First-principles data

1. ordered Sn0.6Si0.1Ge0.3 in No. 44: AM05 (remark: doubtful: it includes the strain energy of another functional's geometry) energy of mixing from Sn3Si2 and Sn3Ge2 in the Imm2 structure -2.255 meV/atom